Calculated properties

TiNbN2 in P4/mmm, tetragonal, fluorine dissolved at low concentration | DFT (r2SCAN) | enthalpy of solution of F substituting for N -3.02 eV | enthalpy of solution of F substituting for N at the solubility limit 1.29 eV | change in supercell volume on replacing one nitrogen atom with fluorine 5.0 Å³
Sr4TmO(BO3)3 in Cm | r²SCAN+rVV10 | formation energy -3.22 eV per atom